Computed values

We ran r2SCAN+rVV10 with HSE06 band edges on a Te vacancy in Hg$_{3}$BeTe$_{4}$ (#121) (remark: further charges may be stable) and found that its zero-phonon line for hole capture in charge state -2 is 0.44 eV, its relaxation energy for hole capture in charge state -2 is 0.15 eV, its peak emission energy E$_{em}$ for hole capture at charge -2 (if radiative) is 0.30 eV and its emission bandwidth at room temperature for hole capture by a center of charge -2 is 0.21 eV.
When a neutral As vacancy in MgAs2 (I4122) (As-rich) is calculated with r2SCAN, the formation energy without structural relaxation is 2.45 eV and the Δμ$_{tot}$ is 1 μ_B.
We ran r2SCAN with HSE06 band edges on interstitial Cs in Cs3LiTi7O16 (P1) (in the growth that favours it most) (remark: further charges may be stable) and found that its defect formation energy at the valence band maximum (q = +1) is -2.11 eV and its defect formation energy at the valence band maximum (q = 0) is 1.71 eV.
We ran HSE06 on Ge on Mg's site in Ag2MgGeO4 (I-4) (remark: further charges may be stable) and found that its ε(2+/1+) − E$_{v}$ is 1.79 eV, its E$_{c}$ − ε(2+/1+) is 0.19 eV, its ε(1+/0) − E$_{v}$ is 1.93 eV and its E$_{c}$ − ε(1+/0) is 0.05 eV.